First-principles data

C$_{16}$H$_8$Cl$_2$N$_6$NiO$_4$ (space group P$\bar{1}$, no. 2) | r²SCAN+rVV10 | electron effective mass at 3° from the a axis: 2.2 m_e | m$_e$* at 3° from the (010) plane normal: 12 m_e